Simulation summary

We ran r2SCAN molecular dynamics on the recoil ejection of HfF from the surface of rearranged form of amorphous HfO2 with F, then modified (added HF: 1.7 per nm²) (12.23 eV kick of the HfF group as a whole away from the surface along its normal, attached through 4 Hf-F and 1 Hf-O bonds, Hf 1.84 Å below the topmost atom, 1.19 nm² cell at 0 K, one trajectory, fragment = kicked atoms with any co-departing ligands, minus dropped ones) (remark: may be off, as the trajectory didn't conserve energy well; a learned potential made the glass) and found that its highest inward force on the departing fragment is 8.60 eV/Å and its elevation gain of the outgoing fragment where the pull-back force peaks is 1.01 Å. We ran transition-state theory on HSE06-D3(BJ)//r2SCAN+rVV10 on the reaction O-Sb(OEt)2* + H → O-Sb(OEt)(OCHMe)* + H2 (hydrogen abstraction by a radical; following O-H* + Sb(OEt)3 → O-Sb(OEt)2* + EtOH; the grafted Sb is bonded to one O of the surface) on low-cristobalite SiO2(101) with 4.9 single silanol groups per square nanometre (1.63 nm² supercell) (remark: not checked against measurements) and found that its decadic logarithm of the rate per available site in 1/s, from the gas phase over the barrier, at 1 Torr and 100 °C is 5.0, its decadic logarithm of the rate per available site in 1/s, from the gas phase over the barrier, at 1 Torr and 200 °C is 5.1, its decadic logarithm of the rate per available site in 1/s, from the gas phase over the barrier, at 1 Torr and 300 °C is 5.1 and its decadic logarithm of the rate per available site in 1/s, from the gas phase over the barrier, at 1 Torr and 400 °C is 5.2. When an ordered monolayer of the phosphonic acid C10H6F17O3P (R-PO(OH)2 → RPO3H* + ½ H2, R = 1H,1H,2H,2H-perfluorodecyl) on bare Al(111) (3.63 molecules per nm², 1 per cell) is calculated with r2SCAN+rVV10 on rev-vdW-DF2 geometries (remark: this kind of calculation missed its lab check; such changes were mostly too negative; a thicker slab binds a little more weakly), the work function change upon coating is 0.41 eV. When an ordered monolayer of the carboxylic acid C9H18O2 (R-COOH → RCOO* + H*, R = octyl, H* on a surface anion) on bare (10-10)-oriented AlN surface (packing density 2.59 molecules/nm², 2 per supercell) is calculated with rev-vdW-DF2, the number of gauche defects in the tails is 0 per cell, the average number of molecule–surface bonds is 2 per molecule and the average adsorbate–substrate bond length d(O–Al) is 1.88 Å. We ran ωB97M-V/SMD//B3LYP-D4 with 12 explicit outer waters on the formation of [Ge(C9H6NO)(OH)5]²⁻ from [Ge(OH)6]²⁻ and C9H7NO in aqueous solution with release of H2O (ligand, in any protonation state: 8-hydroxyquinolinate) (remark: not checked against measurements, and ωB97M-V/SMD's mean absolute error on binding constants is 2.5 log units) and found that its log_10 K (25 °C) is 2.9 and its standard molar Gibbs energy of reaction at 25 °C is -16.7 kJ mol⁻¹. We ran r2SCAN with half a core hole on an O atom (neighbours Ga at 1.86 Å (which has 5 O), Ga at 1.89 Å (5 O), In at 2.11 Å (6 O)) in amorphous In-Ga mixed oxide with a molar In-to-Ga ratio of 1:5 (pristine, quenched model 4, 1 eV broadening, energies calibrated against the measured ZnO peak) (remark: not checked against measurements; a learned potential made the glass) and found that its σ_peak (O K-edge absorption, 1st of 3 peaks) is 1.18 Mb, its peak absorption cross section at the oxygen K edge (2nd peak out of 3) is 1.03 Mb and its oxygen K-edge X-ray absorption cross section at peak 3 of 3 is 1.02 Mb. We ran DFT-r2SCAN on the Mo interstitial in Al7BN8 [Cm, monoclinic] (ordered alloy) and found that its Bader charge on Mo for defect charge state q = +5 is 2.04 e, its Bader charge on Mo for defect charge state q = +3 is 1.50 e, its Bader charge on Mo for defect charge state q = +2 is 1.60 e, its Bader charge on Mo for defect charge state q = +1 is 1.31 e, its Bader charge on Mo for defect charge state q = 0 is 0.99 e and its Bader charge on Mo for defect charge state q = -1 is 1.10 e. We ran HISS on the complex formed by a substitutional B dopant and the Mn interstitial in Si (total spin moment of 5 μB in the +1 charge state and 4 μB in the 0 charge state) (remark: such values missed their lab check) and found that its PL FWHM (0 K, electron capture, initial charge +1) is 0.10 eV and its emission linewidth at 0 K for hole capture by the 0 charge state is 0.13 eV.